With r²SCAN, we obtain for a (001) slab of Cu4In3AlSe8 (space group P1) (top layer Cu, then Se, from the bulk band edges) a VBM depth below vacuum of 5.09 eV.
With r²SCAN+rVV10 with HSE06 band edges, we obtain for a Ge monovacancy in Ba2Ge2Te5 (space group Pna21) (4a site at (0.06, 0.52, 0.36)) (remark: further charges may be stable) a 0–0 transition energy for electron capture starting from charge state +2 of 0.84 eV, a Franck-Condon shift dFC for capture of an electron by a center of charge +2 of 0.53 eV, an average phonon energy ⟨ħω⟩ for electron trapping at a defect of charge +2 of 5 meV, a HR factor S, lower limit (e⁻ capture, charge state +2) of 97.1 and a classical barrier for nonradiative electron capture in the +2 charge state of 0.05 eV.
With r²SCAN, we obtain for the (001) surface of SrAu2Al (space group Pnma) (ending in Au over Al) an outward displacement of the outermost Au atoms relative to the slab centre of -0.10 Å.
Calculations on Al hopping between interstitial positions in InAl3P4 (space group P-43m) (ion charge: 3, path: the easiest) with r²SCAN on a learned potential's paths yield a migration energy barrier of 1.74 eV.
Calculations on Mn2CrO5 (space group P-1) with r²SCAN yield a cell volume per atom of 9.8 A^3/atom.
With HSE06 on a learned potential's paths, we obtain for vacancy-mediated O self-diffusion in M'-yttrium orthotantalate (ion charge: -2, path: the easiest) a migration energy barrier of 1.04 eV.
With r²SCAN, we obtain for a (110) slab of zinkosite (zinc(II) sulfate) (top layer O, then O and O) a surface energy γ of 0.51 J m⁻².
With r²SCAN, we obtain for the (101) surface of SrMnNiP2 (space group I-4m2) (ending in half a plane of Sr over Ni) a workfunction of 2.66 eV.